Compound	Space group	Case	Functional	Remark	Result	experiment
Nb4V3Mn11	P-3m1, trigonal	-	r2SCAN+DMFT at 600 K with a fixed double counting, paramagnetic	-	gap in the paramagnetic DMFT spectral function 0.0 eV; largest single-axis instantaneous local moment from dynamical mean-field theory 3.41 μ_B; largest dynamically screened local magnetic moment along a single axis in the paramagnetic phase (DMFT) 3.12 μ_B	-
Cs2IF	P4/nmm, tetragonal	-	DFT (r2SCAN)	-	elastic shear modulus 5 GPa; Young's modulus E 13 GPa	-
YMnScGaO6	P31m	-	DFT (r2SCAN)	-	stabilisation energy of the lowest-energy order found (collinear or non-collinear) with respect to the candidate's own magnetic order 8.8 meV per magnetic atom; energy gain of noncollinear order at fixed geometry 9.1 meV per magnetic atom; relative spin angle θ for the closest neighbors that are not collinear 120 °; energy gain of noncollinear order over the lowest collinear state 8.8 meV per magnetic atom; energy gain of noncoplanar order over the lowest coplanar or collinear state 0.0 meV per magnetic atom; ΔE = E(FM) − E(lowest order, noncollinear included) 88 meV per magnetic atom	-
Cu2C	P-3m1, trigonal	-	DFT (r2SCAN)	-	E_f 0.07 eV per atom	-
Y2Si	P-62m, hexagonal	-	DFT (r2SCAN)	-	density 4.48 g/cm3; energy relative to competing phases 35 meV/atom; E_coh 4.97 eV per atom; density of states at the Fermi level 0.35 per eV per atom	-
Zn2AlPN4	Pc, monoclinic	-	r2SCAN+rVV10	-	atomic volume 10.3 Å3/atom	-
eta-carbide Mo3Mn3C	-	-	DFT-PBEsol	-	maximum local magnetic moment 0.44 μ_B; Js 0.12 T; absolute DOS spin polarization at EF 1 %; lowest energy among non-FM spin configurations, referenced to FM 5 meV per magnetic atom	-
Ca3ScPS3	P4/mmm, tetragonal	-	DFT (r2SCAN)	-	density 2.77 g/cm3; energy relative to competing phases 77 meV/atom; E_coh 5.01 eV per atom	-
double perovskite Sr2CrOsO6	R-3, rhombohedral	-	r2SCAN+U	-	computed Eg 1.03 eV	-
UNb3	P21/m, monoclinic	-	DFT (r2SCAN)	-	E_f -0.01 eV per atom	-
LaAg3Sc2O6	P63/mcm	-	DFT (r2SCAN)	-	computed Eg 2.73 eV	-
Ti2Se3	R-3, rhombohedral	-	DFT (r2SCAN)	-	maximum local magnetic moment 0.76 μ_B; Js 0.00 T; lowest energy among non-FM spin configurations, referenced to FM -12.8 meV per magnetic atom	-
CuFeSe2	P-42m, tetragonal	-	DFT (r2SCAN)	-	maximum local magnetic moment 3.32 μ_B; Js 0.00 T; lowest energy among non-FM spin configurations, referenced to FM -396.5 meV per magnetic atom	-
(100) PrTh3 surface	Pm-3m, cubic	-	DFT (r2SCAN)	-	surface energy γ 1.07 J m⁻²	-
Al2C	R-3m, rhombohedral	-	DFT (r2SCAN)	-	net magnetic moment μ 0.00 μB/atom	-
LiZn2FeTe4	I-42m, tetragonal	-	r2SCAN+rVV10	-	density 5.14 g/cm3; energy relative to competing phases 74 meV/atom; E_coh 2.94 eV per atom	-
In4Sn3O12	R3, rhombohedral	-	DFT (r2SCAN)	-	density 7.25 g/cm3; energy relative to competing phases 73 meV/atom; E_coh 4.60 eV per atom	In4Sn3O12 (rhombohedral, fluorite-related, R-3): density 7.3 g/cm³ (theoretical (X-ray) density)
Ru2Be17	P-6m2, hexagonal	-	DFT (r2SCAN)	-	density 3.62 g/cm3; energy relative to competing phases -3 meV/atom; E_coh 4.27 eV per atom; density of states at the Fermi level 0.20 per eV per atom	Ru2Be17 (phase not stated): density 3.54 g/cm³ (X-ray density)
A15 Ta3Ge	-	no spin	DFT (r2SCAN)	-	atomic volume 17.1 Å3/atom	-
LiCuAl2Te4	I-4	-	r2SCAN+rVV10	-	elastic shear modulus 20 GPa; Young's modulus E 52 GPa	-
NaTaWO6	Pnma, orthorhombic	ion: Na, by: vacancy, directions: 1	a learned potential (on structures that it relaxed and DFT didn't)	-	MLIP migration energy for vacancy-mediated Na diffusion along the most favorable pathway 0.35 eV	-
(0001) Mg3Hf5B8 surface	P-3m1, trigonal	-	DFT (r2SCAN)	-	vacuum work function 4.04 eV	-
MgVO3	Cmcm, orthorhombic	-	r2SCAN+U	the magnetic order is undecided	net magnetic moment μ 0.00 μB/atom	-
Mn3Co2Ge5	Cmmm, orthorhombic	-	DFT (r2SCAN)	the magnetic order is undecided	maximum local magnetic moment 2.57 μ_B; Js 0.00 T; absolute DOS spin polarization at EF 0.00 %; lowest energy among non-FM spin configurations, referenced to FM -30 meV per magnetic atom	-